Al4AuSc5 (P4/mmm, no. 123) | PBEsol | elastic stiffness constant C44 80.29 GPa | Poisson's ratio (Hill) 0.300 | longitudinal wave speed c_L in a polycrystal 5.473 km/s | polycrystalline transverse sound velocity 2.925 km/s | θ_D^el 365.7 K
PtSr3 (P312, no. 149), substitutional yttrium impurity at the strontium site, sublattice concentration 1/18 | PBEsol | substitution energy 0.26 eV